First-principles data

With LDA, we obtain for T2-Al2MgC2 (space group P-3m1, #164) a calculated band gap of 1.73 eV.
With PBE, we obtain for B2 AuY (space group Pm-3m, #221) a calculated band gap of 0.00 eV.
With HSE06, we obtain for FeTeSe (space group Pmn21, #31) ((001) biaxial strain, ε = +2%) a calculated band gap of 1.40 eV.
With r2SCAN, we obtain for ZnMg3S4 (space group P-6m2, #187) a calculated band gap of 2.22 eV.
Calculations on Pb3Y5 (space group P63/mcm, #193) ((10-10)-plane biaxial strain: +3%, cell clamped out of plane) with LDA yield a calculated band gap of 0.00 eV.
With LDA, we obtain for Ga6Ir6Mg (space group P6/mmm, #191) a calculated band gap of 0.00 eV.
With HSE06@PBE, we obtain for CaSnZr2O6 (space group P4/mmm) a calculated band gap of 3.93 eV.
Calculations on PbMgAs2 (space group P3m1, #156) with HSE06 yield a calculated band gap of 0.00 eV.